Computed values

crystal & space group & system & theory & largest eigenvalue of κ$_{lat}$ (r2SCAN, phonon BTE, T = 300 K) [W/m-K] & direction-averaged phonon thermal conductivity of the isotopically pure crystal at 300 K from the Boltzmann transport equation with r2SCAN [W/m-K] & four-phonon contribution to the total scattering rate of heat-carrying phonons at 300 K (BTE, r2SCAN) [%] & Λ$_{50}$ at 300 K (phonon BTE, r2SCAN) [nm] & r2SCAN phonon thermal conductivity in the a direction at 300 K from Boltzmann transport theory [W/m-K] & b-axis lattice thermal conductivity at 300 K from the Boltzmann transport equation with r2SCAN [W/m-K] \\
\hline
CdSb2I2 & R-3m & temperature: 300 & r2SCAN+D4 & 2.78 & 1.97 & 16.6 & 18.8 & 2.78 & 2.78 \\